Calculated properties

[RPBE] a single Co adatom on Co(0001) with Zr in a quarter of its top layer (remark: the added element's arrangement is assumed): shortest distance to an Co atom at the transition state of the lowest-barrier hop = 2.15 angstrom, adatom height at the transition state of the easiest hop, relative to the clean surface's outermost atom = 1.30 angstrom, q_Bader at the saddle point of the easiest hop = -0.30 e, abs(ms) of the adatom from Hirshfeld partitioning, saddle point of the lowest-barrier hop = 1.89 μ_B